{"compound": "La substituting for Cu in amorphous Cu50Ta50", "system": "unweighted average over sites", "method": "PBEsol on r²SCAN geometries", "remark": "not checked against measurements; a learned potential made the glass; only 1 site gave a value; sites were chosen for an easy hop of the host's atom", "hopping barrier to a neighbouring vacant Cu site [eV]": 0.23}